{"formula": "pristine W(110)", "case": "surface W atom (bonded to 10 W, and to 3 C of the adsorbate; 0.1 Å above the adsorbate-free surface's top heavy atom) beside reacted hexafluorobutadiene (split into 3 × F (on W) and C4F3 (on W)), adsorption density 0.88 nm⁻²", "xc": "r2SCAN on r2SCAN+rVV10 geometries", "remark": "other products may be lower", "initial-state Bader charge of W (no core hole) [e]": 0.38, "Bader charge of W with the core hole (hole charge included) [e]": -0.20}